First-principles data

Hg2SSe (I-42d) by DFT-PBEsol => energy of formation -0.20 eV per atom
Zr2Nb3MoN6 (Amm2) by DFT-PBEsol => energy of formation -1.33 eV per atom
K5H3F2 (C2/m) by DFT (LDA) (remark: doubtful: it includes the strain energy of another functional's geometry) => energy of formation -1.34 eV per atom
Hf3PdNiCuAl3 (P-6) by DFT (r2SCAN) => energy of formation -0.63 eV per atom
Ca2LaTaO6 (C2/m) by r²SCAN+D3(BJ)-ATM => energy of formation -3.38 eV per atom
MgZr2Sn (I4/mmm) by hybrid DFT (HSE06) (remark: doubtful: it includes the strain energy of another functional's geometry) => energy of formation -0.37 eV per atom
Mg2ZrSc5Ru4 (I4/mmm) by rMS-RPBEl (remark: doubtful: it includes the strain energy of another functional's geometry) => energy of formation -0.46 eV per atom
Pt4Sn (I4/m) by DFT-PBEsol => energy of formation -0.23 eV per atom
Fe5Co2Pt2Ni (P4mm) by MACE-MPA-0 (machine-learned potential) => energy of formation -0.09 eV per atom
YWO4 (C2/c) by hybrid DFT (HSE06) (remark: doubtful: it includes the strain energy of another functional's geometry) => energy of formation -2.71 eV per atom
Bi2Si3O9 (P6_3/m) by revTPSS (remark: doubtful: it includes the strain energy of another functional's geometry) => energy of formation -2.28 eV per atom
CsC (Pnma) by hybrid DFT (HSE06) (remark: doubtful: the cell isn't fully relaxed) => energy of formation 0.29 eV per atom
K2AgAuS2 (C2/m) by LAK (remark: doubtful: it includes the strain energy of another functional's geometry) => energy of formation -0.94 eV per atom
Ir3Se2Te4 (C2/m) by DFT-PBEsol => energy of formation -0.33 eV per atom
CoIn5 (I4/mcm) by DFT-PBEsol => energy of formation 0.03 eV per atom
InGaSSe (Pmn2_1) by DFT (LDA) (remark: doubtful: it includes the strain energy of another functional's geometry) => energy of formation -0.54 eV per atom